Calculations on a substitutional tin impurity complexed with a substitutional aluminum impurity in diamond (C) (charge 0, spin 1/2, about Cs symmetry, nucleus: C with 4 C at 1.52 to 1.55 Å, 4.19 Å from the atom with the most spin) with r2SCAN on HSE06 geometries (remark: in a test radical the isotropic part was over 25% off the all-electron value) yield an isotropic HFCC for ¹³C of 15.5 MHz and an anisotropic ¹³C HFC A_aniso (A∥ = A_iso + 2A_aniso) of 1.13 MHz.